First-principles data

We ran DFT (PBE) on TbCrB₄ in Cmmm and found that its density is 7.14 g/cm³, its energy above competing phases is 5 meV/atom and its states at Fermi level is 0.05 per eV per atom.
When Ca₂ZrF₈ in I4̄2m is calculated with r2SCAN meta-GGA, the density is 3.54 g/cm³, the energy above competing phases is 35 meV/atom and the cohesive energy is 5.68 eV/atom.
We ran r2SCAN meta-GGA on A-site-ordered perovskite CaCu₃Mn₄O₁₂ and found that its density is 5.76 g/cm³, its energy above competing phases is -6 meV/atom and its cohesive energy is 4.85 eV/atom.
We ran r2SCAN meta-GGA on MoRu₃Ga₂ in P3̄m1 and found that its density is 10.69 g/cm³, its energy above competing phases is 22 meV/atom, its cohesive energy is 5.30 eV/atom and its states at Fermi level is 0.198 per eV per atom.
When ScIrPt2 in P4/mmm is calculated with r2SCAN meta-GGA, the density is 16.86 g/cm³, the energy above competing phases is 32 meV/atom, the cohesive energy is 6.56 eV/atom and the states at Fermi level is 0.65 per eV per atom.
We ran DFT (PBE) on SmPd₅As in P4/mmm and found that its density is 10.18 g/cm³, its energy above competing phases is -19 meV/atom and its states at Fermi level is 0.40 per eV per atom.
When Ba2SrF6 in P-62m is calculated with r2SCAN meta-GGA, the density is 5.32 g/cm³, the energy above competing phases is 27 meV/atom and the cohesive energy is 5.41 eV/atom.
We ran r2SCAN+rVV10 on CsSbBr₆ in R3̄m and found that its density is 4.36 g/cm³, its energy above competing phases is 36 meV/atom and its cohesive energy is 2.46 eV/atom.
When NdSeCl in Pnma is calculated with DFT (PBE), the density is 5.86 g/cm³ and the energy above competing phases is 31 meV/atom.
We ran DFT (PBE) on MgCo₂Ni₂B₄ in P4̄m2 and found that its density is 5.97 g/cm³, its energy above competing phases is 102 meV/atom, its cohesive energy is 5.38 eV/atom and its states at Fermi level is 0.38 per eV per atom.
When SbAsTe₂I₂ in Cm is calculated with r2SCAN+rVV10, the density is 5.78 g/cm³, the energy above competing phases is 7 meV/atom and the cohesive energy is 2.48 eV/atom.
We ran DFT (PBE) on CsHoTe₂ in I4̄2d and found that its density is 4.43 g/cm³ and its energy above competing phases is 175 meV/atom.
We ran r2SCAN meta-GGA on MnNiP in P6̄2m and found that its density is 6.79 g/cm³, its energy above competing phases is -55 meV/atom, its cohesive energy is 4.39 eV/atom and its states at Fermi level is 0.26 per eV per atom.
When Cr2Se2BrCl in Pmm2 is calculated with r2SCAN+rVV10, the density is 4.64 g/cm³, the energy above competing phases is 17 meV/atom and the cohesive energy is 3.67 eV/atom.
When ordered Hf₀.₅Zr₀.₅Co₃B₂ in P6/mmm is calculated with r2SCAN meta-GGA, the density is 9.14 g/cm³, the energy above competing phases is 53 meV/atom, the cohesive energy is 5.91 eV/atom and the states at Fermi level is 0.38 per eV per atom.
When KMoO₂ in R3̄m is calculated with r2SCAN+U, the density is 5.03 g/cm³ and the energy above competing phases is 5 meV/atom.
When Li₃Sn in R3̄m is calculated with DFT (PBE), the density is 3.21 g/cm³, the energy above competing phases is 43 meV/atom, the cohesive energy is 2.35 eV/atom and the states at Fermi level is 0.30 per eV per atom.
When UFe₂Si₂ in I4/mmm (treated as non-magnetic) is calculated with r2SCAN meta-GGA, the density is 9.52 g/cm³, the cohesive energy is 5.17 eV/atom and the states at Fermi level is 0.415 per eV per atom.
We ran vdW-DF-cx on Bi₂HfO₄Se in P4/mmm and found that its density is 10.08 g/cm³ and its energy above competing phases is 67 meV/atom.
When P₄O₄S₆ in P4̄2₁c is calculated with r2SCAN+D4, the density is 2.22 g/cm³ and the energy above competing phases is 147 meV/atom.
When TiNbO₄ in Cmmm is calculated with r2SCAN meta-GGA, the density is 5.09 g/cm³, the energy above competing phases is 20 meV/atom, the cohesive energy is 6.79 eV/atom and the states at Fermi level is 0.37 per eV per atom.
When RhPtBe2 in Fm-3m is calculated with r2SCAN meta-GGA, the density is 12.09 g/cm³, the energy above competing phases is -35 meV/atom, the cohesive energy is 5.48 eV/atom and the states at Fermi level is 0.20 per eV per atom.
When CsVO2Se in Cmc21 is calculated with DFT (PBE), the density is 3.03 g/cm³, the energy above competing phases is 80 meV/atom and the cohesive energy is 4.80 eV/atom.
Experiment gives SnBr2 (Pnma) a density of 4.92 g/cm³ and a cohesive energy of 193 kcal/mol, or 2.79 eV per atom (298 K). We ran r2SCAN+rVV10 on SnBr2 in P63/m and found that its density is 4.85 g/cm³, its energy above competing phases is -208 meV/atom and its cohesive energy is 2.97 eV/atom.
When Ta₃Ni₅Se in P4/nmm is calculated with r2SCAN+rVV10, the density is 12.02 g/cm³, the energy above competing phases is 98 meV/atom, the cohesive energy is 6.14 eV/atom and the states at Fermi level is 0.55 per eV per atom.
When HfZrC2 in P4/mmm is calculated with r2SCAN meta-GGA, the density is 9.54 g/cm³, the energy above competing phases is 5 meV/atom, the cohesive energy is 7.86 eV/atom and the states at Fermi level is 0.12 per eV per atom.
We ran r2SCAN meta-GGA on CsWNF₄ in P4cc and found that its density is 4.99 g/cm³ and its cohesive energy is 4.92 eV/atom.
In experiments on MgO2H2 (brucite, P-3m1), the density is 2.36 g/cm³. When MgO₂H₂ in I4₁/amd is calculated with vdW-DF-cx, the density is 2.97 g/cm³.
We ran r2SCAN meta-GGA on CsCl-type ZrZn and found that its density is 7.09 g/cm³, its energy above competing phases is -37 meV/atom, its cohesive energy is 3.90 eV/atom and its states at Fermi level is 0.16 per eV per atom.
When Fe4GaN5 in I-4 is calculated with r2SCAN meta-GGA, the density is 5.41 g/cm³ and the cohesive energy is 4.75 eV/atom.
We ran r2SCAN+D4 on Ag₂BiTeI₃ in Amm2 and found that its density is 6.35 g/cm³.
We ran r2SCAN meta-GGA on EuNbO4 in I41/a and found that its density is 6.64 g/cm³, its energy above competing phases is -88 meV/atom and its cohesive energy is 6.48 eV/atom.